Formula  Space group  Case  Theory  Remark  Calculated E_gap [eV]  expt.
trigonal Sn5SSe9  P3m1  -  HLE17  -  0.94  -
orthorhombic PbBrCl  Cmmm  -  HSE06@PBE  -  3.35  -
tetragonal Rh2CuAl4  I4/mmm  -  r2SCAN meta-GGA  -  0.00  -
trigonal WV2S2Se4  P3m1  +3% shear strain between [11-20] and [1-100]  HSE06+D3(BJ)  -  0.69  -
monoclinic C3H3BrN2O3  P21/m  -  HSE06+D3  -  4.31  -
rock-salt NaF  Fm-3m  -  DFT (PBEsol)  -  6.18  band gap = 11.5 eV
rhombohedral Sr2Cu2Al  R-3m  +2.4% biaxial strain in the (0001) plane  DFT (PBEsol)  -  0.00  -
Ta3Fe2Cu  P4/mmm  -  MS-PBEl  -  0.00  -
Mg2V2O7  P-1  -  M06-SX  -  5.23  -
orthorhombic InAlPAs  Pmm2  +3% uniaxial strain along [001]  HSE06@PBE  -  1.67  -
trigonal NbW3S7Se  P3m1  +1.5% biaxial strain in the (0001) plane, other dimensions held  r2SCAN+D3(BJ)  -  0.00  -
monoclinic Li2MnZrSe4  P2/m  spins alternating (001) planes  r2SCAN meta-GGA  doubtful: the gap is so narrow that the bands may be crossed or inverted  0.02  -
YIrAl  P-62m  -  HSEsol  -  0.00  -
rhombohedral Nb2CSe2  R-3m  -  r2SCAN meta-GGA  -  0.00  -
orthorhombic Pt6InGe  Fmmm  -  r2SCAN meta-GGA  -  0.00  -
InGa7Se5S3  P3m1  -  HSE06+D3  -  1.95  -